First-principles data

palladium platinum telluride PdPtTe2 (space group C2/m, monoclinic), (001) face, film 20.3 angstroms in thickness by DFT-PBE -> mean NN distance 2.602 Å, z_max − z_min of the slab's atomic positions 20.96 Å, closest atom–atom distance 2.558 Å
α-TiCl3 (space group R-3), sheet, 1 layer by r²SCAN+D3(BJ) -> mean NN distance 2.419 Å, thickness between the outermost atoms 2.780 Å, a-axis lattice constant 6.108 Å
gallium aluminum phosphide Ga2AlP3 (space group P3m1, trigonal), (11-20) face, film 5.7 angstroms in thickness by DFT (LDA) -> mean NN distance 2.320 Å, z_max − z_min of the slab's atomic positions 4.231 Å, closest atom–atom distance 2.299 Å
GeO2, (0001) film, approximately 10 Å thick, with Se on the outermost O sites by DFT-PBE -> mean NN distance 1.943 Å, thickness between the outermost atoms 10.21 Å, substituent–host nearest-neighbor distance in the film 2.461 Å
TiNbCN(11-20) surface (space group R3m, rhombohedral), film 4.6 angstroms in thickness by DFT-PBE -> mean NN distance 2.090 Å, z_max − z_min of the slab's atomic positions 3.186 Å, closest atom–atom distance 2.034 Å
GaS (space group R-3m), sheet, 2 layers by PBE+D3(BJ) -> mean NN distance 2.345 Å, thickness between the outermost atoms 12.33 Å, mean layer spacing 7.703 Å
Ru-Co-Al compound RuCoAl2 (space group P4/mmm, tetragonal), (110) face, film 8.2 angstroms in thickness by DFT-PBEsol -> mean NN distance 2.465 Å, z_max − z_min of the slab's atomic positions 6.252 Å, closest atom–atom distance 2.397 Å
Ga2AlNAs2(100) surface (space group I-4m2, tetragonal), film 5.6 angstroms in thickness by DFT-PBEsol -> mean NN distance 2.194 Å, z_max − z_min of the slab's atomic positions 4.577 Å, closest atom–atom distance 1.928 Å
Ge3SSeTe(11-20) surface (space group P3m1, trigonal), film 4.0 angstroms in thickness by DFT-PBEsol -> mean NN distance 2.526 Å, z_max − z_min of the slab's atomic positions 2.373 Å, closest atom–atom distance 2.414 Å
TaAsP, (100) film, ≈12-Å-thick layer with the outermost As substituted by Sb, indices in the ordered crystal's lattice basis by DFT-PBEsol -> mean NN distance 2.560 Å, thickness between the outermost atoms 10.71 Å, substituent–host nearest-neighbor distance in the film 2.973 Å
rock-salt ScN(001) surface, film 11.2 angstroms in thickness by DFT-PBEsol -> mean NN distance 2.188 Å, z_max − z_min of the slab's atomic positions 8.847 Å, closest atom–atom distance 2.166 Å
ordered Hf0.5Zr0.5N(11-20) surface (space group P-6m2, hexagonal), film 6.3 angstroms in thickness by DFT-PBEsol -> mean NN distance 2.125 Å, z_max − z_min of the slab's atomic positions 4.700 Å, closest atom–atom distance 2.061 Å
sodium strontium calcium phosphide Na5SrCaP3 (space group I-4m2, tetragonal), (100) face, film 5.0 angstroms in thickness by DFT-PBE -> mean NN distance 2.842 Å, z_max − z_min of the slab's atomic positions 8.067 Å, closest atom–atom distance 2.757 Å
CdO (space group F-43m), (110) surface, 3.6 Å film by DFT-PBEsol -> mean NN distance 2.073 Å, z_max − z_min of the slab's atomic positions 1.878 Å, closest atom–atom distance 2.073 Å
zinc-blende AlP(110) surface, film 7.7 angstroms in thickness by DFT-PBEsol -> mean NN distance 2.334 Å, z_max − z_min of the slab's atomic positions 6.203 Å, closest atom–atom distance 2.326 Å
MoSSe (space group P63mc), sheet, 4 layers by PBE+D3(BJ) -> mean NN distance 2.445 Å, thickness between the outermost atoms 21.89 Å, mean layer spacing 6.216 Å
Ti2CN(11-20) surface (space group R-3m, rhombohedral), film 4.5 angstroms in thickness by DFT (LDA) -> mean NN distance 2.053 Å, z_max − z_min of the slab's atomic positions 3.101 Å, closest atom–atom distance 2.015 Å
ordered CdSe0.5Te0.5(100) surface (space group Pmn2_1, orthorhombic), film 4.4 angstroms in thickness by DFT-r2SCAN -> mean NN distance 2.633 Å, z_max − z_min of the slab's atomic positions 2.963 Å, closest atom–atom distance 2.583 Å
MoSi2C3(010) surface (space group Imm2, orthorhombic), film 19.2 angstroms in thickness by DFT-PBEsol -> mean NN distance 1.874 Å, z_max − z_min of the slab's atomic positions 17.69 Å, closest atom–atom distance 1.772 Å
Sr-Pt-Cd compound Sr2Pt2Cd (space group Immm, orthorhombic), (100) face, film 6.8 angstroms in thickness by DFT-PBEsol -> mean NN distance 2.801 Å, z_max − z_min of the slab's atomic positions 4.809 Å, closest atom–atom distance 2.568 Å
zinc sulfide ZnS, (10-10) film, approximately 10 Å thick, with O on the outermost S sites by DFT-PBE -> mean NN distance 2.142 Å, thickness between the outermost atoms 6.633 Å, substituent–host nearest-neighbor distance in the film 1.885 Å
C40 NbSi2(0001) surface, film 6.6 angstroms in thickness by DFT-PBEsol -> mean NN distance 2.579 Å, z_max − z_min of the slab's atomic positions 4.453 Å, closest atom–atom distance 2.552 Å
α-quartz SiO2 (space group P3121), (0001) surface, 7.3 Å film by DFT-PBEsol -> mean NN distance 1.587 Å, z_max − z_min of the slab's atomic positions 6.448 Å, closest atom–atom distance 1.520 Å
HfGeO4 (space group I41/a), (001) surface, 10.6 Å film by DFT-PBE -> mean NN distance 1.858 Å, z_max − z_min of the slab's atomic positions 9.790 Å, closest atom–atom distance 1.803 Å
scandium indium carbide ScIn3C3 (space group P-6m2, hexagonal), (11-20) face, film 3.8 angstroms in thickness by DFT-r2SCAN -> mean NN distance 2.194 Å, z_max − z_min of the slab's atomic positions 3.161 Å, closest atom–atom distance 2.157 Å
ZrTiO4 (space group C2/m), (100) surface, 5.1 Å film by DFT-PBE -> mean NN distance 1.975 Å, z_max − z_min of the slab's atomic positions 3.990 Å, closest atom–atom distance 1.896 Å
cobalt nickel silicide Co3NiSi2 (space group P2_1/m, monoclinic), (010) face, film 7.3 angstroms in thickness by DFT (LDA) -> mean NN distance 2.256 Å, z_max − z_min of the slab's atomic positions 5.637 Å, closest atom–atom distance 2.229 Å
ordered Sn0.5Ge0.5STe0.25Se0.75, sheet by DFT-PBEsol -> mean NN distance 2.528 Å, thickness between the outermost atoms 3.308 Å, a-axis lattice constant 7.193 Å, lattice parameter b 12.66 Å, mean interatomic distance between selenium and its 3 nearest neighbouring atoms 2.611 Å, mean interatomic distance between tellurium and its 3 nearest neighbouring atoms 2.826 Å
hafnium silicide HfSi (space group P6_3/mmc, hexagonal), (10-10) face, film 6.4 angstroms in thickness by DFT-PBEsol -> mean NN distance 2.643 Å, z_max − z_min of the slab's atomic positions 5.047 Å, closest atom–atom distance 2.640 Å
lanthanum niobium oxide LaNbO4 (space group I4_1/a, tetragonal), (001) face, film 5.9 angstroms in thickness by DFT-r2SCAN -> mean NN distance 1.944 Å, z_max − z_min of the slab's atomic positions 4.619 Å, closest atom–atom distance 1.823 Å
LaB6 (space group Pm-3m), (110) surface, 8.8 Å film by DFT-PBEsol -> mean NN distance 1.861 Å, z_max − z_min of the slab's atomic positions 7.581 Å, closest atom–atom distance 1.645 Å
cadmium fluoride CdF2, (111) film, approximately 10 Å thick, with Cl on the outermost F sites by DFT-PBE -> mean NN distance 2.431 Å, thickness between the outermost atoms 9.206 Å, substituent–host nearest-neighbor distance in the film 2.645 Å